Computed values

Calculations on the gas-phase dissociative electron attachment e⁻ + WCl4(NH2) → WCl3(NH2) + Cl⁻ with PBE0-D3(BJ)//ωB97X-D3(BJ) (remark: not checked against measurements) yield a thermochemical threshold energy at 0 K of -0.14 eV.

Calculations on the gas-phase dissociative electron attachment e⁻ + In(NH3) → In⁻ + NH3 with r²SCAN-D4//ωB97X-D3(BJ) (remark: not checked against measurements; an atom's spin-orbit lowering may be too small) yield a thermochemical threshold energy at 0 K of -0.13 eV.

Calculations on the gas-phase ion-pair formation e⁻ + RuOCl2 → RuCl2⁺ + O⁻ + e⁻ with r²SCAN-D4//ωB97X-D3(BJ) (remark: not checked against measurements; a ground state's spin is unsure) yield a thermochemical threshold energy at 0 K of 12.54 eV.

Calculations on the gas-phase DI process e⁻ + AlF₃(CO) → 2e⁻ + AlF₃⁺ + CO with CCSD(T)//ωB97X-D3(BJ) (remark: not checked against measurements) yield a thermochemical threshold energy at 0 K of 15.15 eV.

With B2GP-PLYP-D3(BJ)//ωB97X-D3(BJ), we obtain for the gas-phase dissociative ionization e⁻ + TiCpH2 → TiCpH⁺ + H + 2 e⁻ (remark: not checked against measurements) a thermochemical threshold energy at 0 K of 8.97 eV.

Calculations on the gas-phase dissociative ionization e⁻ + SnF2(OH)2 → SnF2(OH)⁺ + OH + 2 e⁻ with CCSD(T)//ωB97X-D3(BJ) (remark: not checked against measurements) yield a thermochemical threshold energy at 0 K of 13.16 eV.

With r²SCAN-D4//ωB97X-D3(BJ), we obtain for the gas-phase ion-pair formation e⁻ + InMe2(CF3) → InMe2⁺ + CF3⁻ + e⁻ (remark: not checked against measurements) a thermochemical threshold energy at 0 K of 6.93 eV.

With PBE0-D3(BJ)//ωB97X-D3(BJ), we obtain for the gas-phase dissociative electron attachment e⁻ + SbCl2(OEt) → SbCl2 + OEt⁻ (remark: not checked against measurements) a thermochemical threshold energy at 0 K of 1.47 eV.

With PBE0-D3(BJ)//ωB97X-D3(BJ), we obtain for the gas-phase dissociative ionization e⁻ + InH2(SMe) → InH2⁺ + SMe + 2 e⁻ (remark: not checked against measurements) a thermochemical threshold energy at 0 K of 9.75 eV.

Calculations on the gas-phase dissociative electron attachment e⁻ + Si(NMe2)3(OMe) → Si(NMe2)2(OMe) + NMe2⁻ with PBE0-D3(BJ)//ωB97X-D3(BJ) (remark: not checked against measurements) yield a thermochemical threshold energy at 0 K of 3.65 eV.

With ωB97M-V//ωB97X-D3(BJ), we obtain for the gas-phase dissociative ionization e⁻ + OCH3 → HCHO⁺ + H + 2 e⁻ (parent molecule: methoxy radical) (remark: not checked against measurements) a thermochemical threshold energy at 0 K of 11.69 eV.

With CCSD(T)//ωB97X-D3(BJ), we obtain for gas-phase negative ion formation via e⁻ + SnH₂Cl₂ → SnHCl₂⁻ + H (remark: not checked against measurements) a thermochemical threshold energy at 0 K of -0.21 eV.

With CCSD(T)//ωB97X-D3(BJ), we obtain for Cl⁻ formation from gaseous RhCl(CO) by electron-induced ion-pair dissociation, leaving Rh(CO)⁺ (remark: not checked against measurements; a ground state's spin is unsure) a thermochemical threshold energy at 0 K of 7.62 eV.

Calculations on the appearance of O⁺ from gaseous InO(OH) under electron impact (co-products: In(OH) + 2 e⁻) with r²SCAN-D4//ωB97X-D3(BJ) (remark: not checked against measurements) yield a thermochemical threshold energy at 0 K of 16.23 eV.

With B2GP-PLYP-D3(BJ)//ωB97X-D3(BJ), we obtain for the gas-phase dissociative electron attachment e⁻ + TaF4(NH2) → TaF4 + NH2⁻ (remark: not checked against measurements) a thermochemical threshold energy at 0 K of 3.62 eV.

With PBE0-D3(BJ)//ωB97X-D3(BJ), we obtain for the gas-phase dissociative ionization e⁻ + AsOI2 → AsI2 + O⁺ + 2 e⁻ (remark: not checked against measurements) a thermochemical threshold energy at 0 K of 17.21 eV.

Calculations on the gas-phase dissociative ionization e⁻ + Y(iPr-fmd)2 → Y(iPr-fmd) + iPr-fmd⁺ (rearranged) + 2 e⁻ (iPr-fmd: N,N'-diisopropylformamidinato) with PBE0-D3(BJ)//ωB97X-D3(BJ) (remark: not checked against measurements) yield a thermochemical threshold energy at 0 K of 10.47 eV.

Calculations on dissociative electron attachment to gas-phase Os(OH)₃ producing Os(OH)₂⁻ and OH with ωB97M-V//ωB97X-D3(BJ) (remark: not checked against measurements) yield a thermochemical threshold energy at 0 K of 1.94 eV.

Calculations on the gas-phase ion-pair formation e⁻ + ZnCl(NH2) → Zn(NH2)⁺ + Cl⁻ + e⁻ with r²SCAN-D4//ωB97X-D3(BJ) (remark: not checked against measurements) yield a thermochemical threshold energy at 0 K of 9.13 eV.

Calculations on gas-phase negative ion formation via e⁻ + TeI₄ → TeI₃⁻ + I with CCSD(T)//ωB97X-D3(BJ) (remark: not checked against measurements) yield a thermochemical threshold energy at 0 K of -2.77 eV.

With r²SCAN-D4//ωB97X-D3(BJ), we obtain for the gas-phase electron–ZrH₃Cl collision process yielding the ZrH₃⁺ fragment ion, a neutral Cl atom and 2 free electrons (remark: not checked against measurements) a thermochemical threshold energy at 0 K of 12.81 eV.

Calculations on the gas-phase dissociative ionization e⁻ + Mn(iPr-amd) → Mn⁺ + iPr-amd + 2 e⁻ (iPr-amd: N,N'-diisopropylacetamidinato) with PBE0-D3(BJ)//ωB97X-D3(BJ) (remark: not checked against measurements) yield a thermochemical threshold energy at 0 K of 10.05 eV.

Calculations on the gas-phase reaction e + GaF → F⁺ + Ga + 2e with B2GP-PLYP-D3(BJ)//ωB97X-D3(BJ) (remark: not checked against measurements) yield a thermochemical threshold energy at 0 K of 23.35 eV.

Calculations on the gas-phase dissociative ionization e⁻ + Hf(NMe2)(OH)2 → Hf(NMe2)(OH) + OH⁺ + 2 e⁻ with ωB97M-V//ωB97X-D3(BJ) (remark: not checked against measurements) yield a thermochemical threshold energy at 0 K of 18.38 eV.

With ωB97M-V//ωB97X-D3(BJ), we obtain for the appearance of Cl⁺ from gaseous ZrCl₃I under electron impact (co-products: ZrCl₂I + 2 e⁻) (remark: not checked against measurements) a thermochemical threshold energy at 0 K of 17.82 eV.

Calculations on the gas-phase electron–HfO₂ collision process yielding the HfO⁺ fragment ion, a neutral O atom and 2 free electrons with B2GP-PLYP-D3(BJ)//ωB97X-D3(BJ) (remark: not checked against measurements) yield a thermochemical threshold energy at 0 K of 13.21 eV.

Calculations on the gas-phase ion-pair formation e⁻ + AlMe2(OH) → AlMe(OH)⁺ + CH3⁻ + e⁻ with B2GP-PLYP-D3(BJ)//ωB97X-D3(BJ) (remark: not checked against measurements) yield a thermochemical threshold energy at 0 K of 10.04 eV.

With CCSD(T)//ωB97X-D3(BJ), we obtain for the gas-phase electron–SF₄Br collision process yielding the SF₄⁺ fragment ion, a neutral Br atom and 2 free electrons (remark: not checked against measurements; a species has a lower, rearranged form; the neutral has a lower form) a thermochemical threshold energy at 0 K of 10.91 eV.

With PBE0-D3(BJ)//ωB97X-D3(BJ), we obtain for the gas-phase dissociative ionization e⁻ + RuF(CO)3 → RuF(CO)2 + CO⁺ + 2 e⁻ (remark: not checked against measurements) a thermochemical threshold energy at 0 K of 15.12 eV.

Calculations on dissociative electron attachment to gas-phase InCl₃(OH₂) producing InCl₃⁻ and H₂O with CCSD(T)//ωB97X-D3(BJ) (remark: not checked against measurements) yield a thermochemical threshold energy at 0 K of -1.61 eV.

Calculations on the gas-phase dissociative electron attachment e⁻ + TiCp → Ti + Cp⁻ with CCSD(T)//ωB97X-D3(BJ) (remark: not checked against measurements; a ground state's spin is unsure) yield a thermochemical threshold energy at 0 K of 1.79 eV.

Calculations on the gas-phase dissociative electron attachment e⁻ + IrCp(NMe3) → IrCp⁻ + NMe3 with r²SCAN-D4//ωB97X-D3(BJ) (remark: not checked against measurements) yield a thermochemical threshold energy at 0 K of 0.60 eV.